compound  symmetry  case  method  calculated band gap [eV]
RbAuF4  P4/mmm  at 5 GPa  r2SCAN+D3(BJ)  0.0